Calculations on Ni(111) on BaO-ended BaTiO3(001) (cubic perovskite structure) with r2SCAN+rVV10 with HSE06 band edges yield an electron barrier of 1.59 eV.

Calculations on NaCa4B3N6 in Im-3m with G0W0@r2SCAN yield a computed least direct gap by G0W0 with spin-orbit coupling of 4.65 eV and a computed excess of the least direct gap over the band gap by G0W0 with spin-orbit coupling of 0.68 eV.